DFT results

At the B3LYP level, La2Cs2SSe3 (#156) shows a calculated band gap of 3.50 eV. At the HSE06 hybrid DFT level, CaMgMn4O10 (Amm2) (remark: not the ground state) shows a calculated band gap of 1.94 eV. At the SCAN level, Nb (Im-3m) (+5.4% shear strain between [110] and [001]) shows a calculated band gap of 0.00 eV. When unstrained Nb (Im-3m) is measured, the band gap is 0 eV (a metal, no gap). At the rSCAN level, Mg4SnSiO8 (P3m1) shows a calculated band gap of 3.76 eV.